DFT results

With transition-state theory on HSE06-D3(BJ)//r2SCAN+rVV10, we obtain for the reaction C4H10O3P* + H* → C4H10 + HO3P* at a full inhibitor layer of butylphosphonic acid (bound by BuPO3H2 + OH* → PC4H10O3* + H2O; 5.4 per nm²) on amorphous Al2O3 film surface with an areal OH density of 7.2/nm² (in-plane cell area 1.11 nm²) (remark: r2SCAN+rVV10 missed its lab check on layers' densities and losses; a higher saddle may lie on the way; one patch of a glass that a learned potential made; other bonds change too; the loss may only thin the layer; the slab has a lower form; with estimated vibrations) a log10 of the net rate per site in s⁻¹, ignoring competing reactions (150 °C) of -28.5, a log10 of the net rate per site in s⁻¹, ignoring competing reactions (250 °C) of -20.5, a log10 of the net rate per site in s⁻¹, ignoring competing reactions (350 °C) of -15.2 and a log10 of the net rate per site in s⁻¹, ignoring competing reactions (450 °C) of -11.3. With transition-state theory on ωB97M-V//r2SCAN+rVV10, we obtain for the reaction Ru(PhEt)(Et-chd) → Ru(PhEt)* + Et-chd (Ru(PhEt)(Et-chd) = (1-ethyl-1,4-cyclohexadiene)(ethylbenzene)ruthenium) at a full inhibitor layer of (dimethylamino)trimethylsilane (bound by SiMe3(NMe2) + H* → SiC3H9* + C2H7N; 2.8 per nm²), less one molecule per cell, on amorphous SiO2 film surface with an areal OH density of 4.1/nm² (surface cell area 1.45 nm², p = 10 Pa) (remark: not checked against measurements; a spectator ligand has slipped on or left its metal; from a constrained structure, not a true saddle; one patch of a glass that a learned potential made; the constraint may raise the top; the slab has a lower form; the top is only rough; with estimated vibrations) a log10 of the net rate per site in s⁻¹, ignoring competing reactions (150 °C) of -27.5, a log10 of the net rate per site in s⁻¹, ignoring competing reactions (250 °C) of -22.7 and a log10 of the net rate per site in s⁻¹, ignoring competing reactions (350 °C) of -19.4. Calculations on the reaction Ru(tmm)(CO)3 → Ru(tmm)(CO)2* + CO (Ru(tmm)(CO)3 = tricarbonyl(trimethylenemethane)ruthenium) at a full inhibitor layer of 2,2,6,6-tetramethyl-3,5-heptanedione (enol) (bound by Hthd + NH2* → C11H19O2* + NH3; 1.7 per nm²), less one molecule per cell, on a-Si3N4 with 4.3 NH2/nm² and 4.3 NH/nm² (surface cell area 1.16 nm², p = 10 Pa) with transition-state theory on optB88-vdW//r2SCAN+rVV10 (remark: not checked against measurements; its edge-sharing tetrahedra may be unusually reactive; one patch of a glass that a learned potential made; the reference layer relaxed to a lower form; the slab has a lower form; with estimated vibrations) yield a log10 of the net rate per site in s⁻¹, ignoring competing reactions (150 °C) of -10.8, a log10 of the net rate per site in s⁻¹, ignoring competing reactions (250 °C) of -8.8 and a log10 of the net rate per site in s⁻¹, ignoring competing reactions (350 °C) of -7.4. Calculations on the reaction Hf(NMe2)4 → Hf(NMe2)3* + NMe2* (Hf(NMe2)4 = tetrakis(dimethylamido)hafnium) at a full inhibitor layer of iodoethane (bound by EtI → C2H4* + I* + ½ H2; 2.7 per nm²), less one molecule per cell, on clean W(110) surface (surface cell area 1.48 nm², p = 10 Pa) with transition-state theory on rev-vdW-DF2//r2SCAN+rVV10 (remark: not checked against measurements; from a constrained structure, not a true saddle; the inhibitors move aside, over an unknown barrier; the product can fall back, so it assumes a further step that takes 1 s; the reference layer relaxed to a lower form; with estimated vibrations) yield a log10 of the net rate per site in s⁻¹, ignoring competing reactions (150 °C) of -15.5, a log10 of the net rate per site in s⁻¹, ignoring competing reactions (250 °C) of -16.3 and a log10 of the net rate per site in s⁻¹, ignoring competing reactions (350 °C) of -16.8. Calculations on the reaction [C4H9O3P]H* + MoO2Cl2 → [C4H9O3P]MoO2Cl* + HCl at a full inhibitor layer of butylphosphonic acid (bound by BuPO3H2 + OH* → PC4H10O3* + H2O; 3.3 per nm²) on amorphous HfO2 film surface with an areal OH density of 6.7/nm² (surface cell area 1.19 nm², p = 10 Pa) with transition-state theory on HSE06-D3(BJ)//r2SCAN+rVV10 (remark: not checked against measurements; an unconfirmed saddle; one patch of a glass that a learned potential made; the separated products may be too high; with estimated vibrations) yield a log10 of the net rate per site in s⁻¹, ignoring competing reactions (250 °C) of -1.2, a log10 of the net rate per site in s⁻¹, ignoring competing reactions (400 °C) of -1.1 and a log10 of the net rate per site in s⁻¹, ignoring competing reactions (550 °C) of -1.0. Calculations on the reaction Ru(tmm)(CO)3 → Ru(tmm)(CO)2* + CO* (Ru(tmm)(CO)3 = tricarbonyl(trimethylenemethane)ruthenium) at a full inhibitor layer of ethanol (bound by EtOH → C2H5O* + ½ H2; 5.7 per nm²) on bare Ru(0001) (1.57 nm² cell, gas at 10 Pa) with transition-state theory on rev-vdW-DF2//r2SCAN+rVV10 (remark: not checked against measurements; from a constrained structure, not a true saddle; the inhibitors move aside, over an unknown barrier; the top may be a constrained point on the way into the layer; with estimated vibrations) yield a log10 of the net rate per site in s⁻¹, ignoring competing reactions (150 °C) of -24.3, a log10 of the net rate per site in s⁻¹, ignoring competing reactions (250 °C) of -19.8 and a log10 of the net rate per site in s⁻¹, ignoring competing reactions (350 °C) of -16.8. With transition-state theory on rev-vdW-DF2//r2SCAN+rVV10, we obtain for the reaction BuCN → C5H8N* + H* (by C-H scission, with the H going to the surface's N; BuCN = pentanenitrile) on bare TiN(100) (1.16 nm² cell, gas at 10 Pa) (remark: this method missed its lab check on sticking probabilities; the product can fall back, so it assumes a further step that takes 1 s; with estimated vibrations) a log10 of the net rate per site in s⁻¹, ignoring competing reactions (150 °C) of -11.0, a log10 of the net rate per site in s⁻¹, ignoring competing reactions (250 °C) of -11.7, a log10 of the net rate per site in s⁻¹, ignoring competing reactions (350 °C) of -12.1 and a log10 of the net rate per site in s⁻¹, ignoring competing reactions (450 °C) of -12.4. With transition-state theory on r2SCAN+rVV10, we obtain for the reaction AlMe3 → C3H8Al* + H* (by C-H scission; AlMe3 = trimethylaluminium) on clean Mo(110) surface (surface cell area 1.12 nm², p = 10 Pa) (remark: this method missed its lab check on sticking probabilities; a lower path may exist; a lower, reacted state exists; with estimated vibrations) a log10 of the net rate per site in s⁻¹, ignoring competing reactions (150 °C) of 4.5, a log10 of the net rate per site in s⁻¹, ignoring competing reactions (250 °C) of 4.4, a log10 of the net rate per site in s⁻¹, ignoring competing reactions (350 °C) of 4.4 and a log10 of the net rate per site in s⁻¹, ignoring competing reactions (450 °C) of 4.4. Calculations on the reaction CoCp2 → C10H9Co* + H* (by C-H scission; CoCp2 = bis(cyclopentadienyl)cobalt) at a full inhibitor layer of aniline (bound by aniline → C6H6N* + ½ H2; 5.4 per nm²) on clean Cu(111) surface (surface cell area 1.48 nm², p = 10 Pa) with transition-state theory on optB88-vdW//r2SCAN+rVV10 (remark: not checked against measurements; a structure isn't fully relaxed; a surface atom is drawn up, over an unknown barrier; from a constrained structure, not a true saddle; the final products' energy is unknown; with estimated vibrations) yield a log10 of the net rate per site in s⁻¹, ignoring competing reactions (150 °C) of -24.4, a log10 of the net rate per site in s⁻¹, ignoring competing reactions (250 °C) of -20.0 and a log10 of the net rate per site in s⁻¹, ignoring competing reactions (350 °C) of -17.0.